{"formula": "Ta2C", "sg": "P-3m1", "case": "Na migration by the vacancy mechanism, on Ta's site, paired with a vacancy of Ta", "xc": "r2SCAN meta-GGA", "magnetic moment of Na in the lowest-energy state [μB]": 0, "defect-induced volume change upon relaxation, lowest-energy state [Å^3]": 1.0, "shortest Na–C interatomic distance in the most stable configuration [Å]": 2.39, "shortest Na–Ta interatomic distance in the most stable configuration [Å]": 2.96}